monoclinic Ti3CSe3 [P2_1/m, monoclinic] by r2SCAN => unscreened plasma energy of free electrons 1.78 eV, least unscreened plasma energy over polarisations 0.51 eV, lowest plasmon 20.60 eV, sunlight absorbed by an opaque piece 56 %, daylight through a 10 nm film 36 %, width of hyperbolic range 0.36 eV